Computed values

DFT-PBE predicts that ZrHf3O8 (space group C222) (remark: doubtful) has a direction-averaged hole mass m_h (harmonic mean) of 1.863 m₀.

vdW-DF-C09 gives orthorhombic ordered Sn₀.₅Ge₀.₅N (space group Ima2, no. 46) (biaxially strained by -2.25% in the (001) plane, cell otherwise fixed) a direction-averaged hole mass m_h (harmonic mean) of 0.502 m₀, a strain energy of 11.85 meV atom⁻¹ and a mean in-plane stress σ_∥ (positive = tensile) of -6.256 GPa.

DFT-PBEsol predicts that tetragonal Sr₂TiSnO₆ (strontium titanium tin oxide) (space group I4/m, no. 87) (in the unit cell of Sr₂HfSnO₆) (remark: doubtful) has a direction-averaged hole mass m_h (harmonic mean) of 1.710 m₀.

DFT-PBE gives monoclinic ordered Sc₀.₈₇₅In₀.₁₂₅N (space group P2/m, no. 10) (biaxially strained by +3% in the (001) plane, cell otherwise fixed) a direction-averaged hole mass m_h (harmonic mean) of 0.429 m₀, a strain energy of 29.67 meV atom⁻¹ and a mean in-plane stress σ_∥ (positive = tensile) of 12.94 GPa.

DFT-PBEsol predicts that cubic BaPbZr₂O₆ (barium lead zirconium oxide) (space group Fm3̄m, no. 225) (remark: doubtful) has a direction-averaged hole mass m_h (harmonic mean) of 1.472 m₀.

RPBE predicts that monoclinic GeSi₂N₄ (space group Pm, no. 6) has a direction-averaged hole mass m_h (harmonic mean) of 1.240 m₀.

DFT (LDA) predicts that MgZn7O8 (space group R3m) has a direction-averaged hole mass m_h (harmonic mean) of 0.452 m₀.

DFT-PBE predicts that monoclinic MgZn₅O₆ (magnesium zinc oxide) (space group Cm, no. 8) has a direction-averaged hole mass m_h (harmonic mean) of 0.610 m₀, a G_H of 41.72 GPa, a Hill Young's modulus E_H of 112.8 GPa, an isotropic Poisson ratio (VRH) of 0.352 and a longitudinal wave speed c_L in a polycrystal of 6.037 km s⁻¹.

PBE+D3(BJ) predicts that Ga2SeS (space group P-6m2) (+1% uniaxial strain along [1-100]) has a direction-averaged hole mass m_h (harmonic mean) of 0.284 m₀, a strain energy of 0.572 meV atom⁻¹ and a uniaxial stress σ (positive in tension) of 0.908 GPa.

DFT (LDA) gives monoclinic PbCdSn₂S₄ (lead cadmium tin sulfide) (space group C2/m, no. 12) (remark: doubtful: the gap is so narrow that the bands may be inverted) a direction-averaged hole mass m_h (harmonic mean) of 0.225 m₀.

WC predicts that HfZrS4 (space group P2/m) (-1% biaxial strain in the (100) plane) has a direction-averaged hole mass m_h (harmonic mean) of 0.601 m₀.

r²SCAN+D4 predicts that tetragonal KMgSb (potassium magnesium antimonide) (space group P4/nmm, no. 129) (biaxial ε_∥ = -3%, (110) plane) (remark: doubtful) has a direction-averaged hole mass m_h (harmonic mean) of 0.575 m₀.

WC predicts that cubic SnO₂ (tin oxide) (space group Fd3̄m, no. 227) (remark: doubtful) has a direction-averaged hole mass m_h (harmonic mean) of 3.015 m₀.

rev-vdW-DF2 predicts that α-NaN₃ (at 1.5 gigapascals) has a direction-averaged hole mass m_h (harmonic mean) of 2.311 m₀.

PBE+D3(BJ) predicts that orthorhombic TaMo₂ReS₈ (tantalum molybdenum rhenium sulfide) (space group Pmm2, no. 25) (biaxial ε_∥ = +1%, (010) plane) has a direction-averaged hole mass m_h (harmonic mean) of 0.679 m₀, a strain energy of 2.764 meV atom⁻¹ and a mean in-plane stress σ_∥ (positive = tensile) of 2.681 GPa.

DFT-r2SCAN gives monoclinic Mg₄ZrSiO₈ (space group C2/m, no. 12) (remark: doubtful) a direction-averaged hole mass m_h (harmonic mean) of 3.264 m₀.